DFT results

| Compound | Case | Method | Remark | min. nonbonded d(O···Zn), O in adsorbate, Zn in surface [Å] | Largest change in Mo-C bond length on adsorption [Å] |
|---|---|---|---|---|---|
| Mo(CO)6 on fluorinated wurtzite ZnO(10-10) with 11.9 F/nm² | undissociated, 0.75 molecules/nm² | r2SCAN+rVV10 | the surface is metastable, as it has a lower form | 2.90 | -0.021 |